r2SCAN+rVV10 on rescaled r2SCAN geometries gives H bound to the B vacancy in HfB$_{2}$ (hafnium diboride) (space group P6/mmm, hexagonal) (remark: not checked against measurements) a common logarithm of the vacancy content per matrix atom that puts half of the H in H–vacancy complexes at 100 °C of -27.9, a common logarithm of the vacancy content per matrix atom that puts half of the H in H–vacancy complexes at 400 °C of -15.8 and a common logarithm of the vacancy content per matrix atom that puts half of the H in H–vacancy complexes at 800 °C of -10.3.
PBEsol on rescaled r2SCAN geometries predicts that H trapped at a vacancy of Si in CoSi2 (space group Fm-3m) (remark: not checked against measurements) has a common logarithm of the vacancy content per matrix atom that puts half of the H in H–vacancy complexes at 100 °C of -12.1, a common logarithm of the vacancy content per matrix atom that puts half of the H in H–vacancy complexes at 400 °C of -6.9 and a common logarithm of the vacancy content per matrix atom that puts half of the H in H–vacancy complexes at 800 °C of -4.5.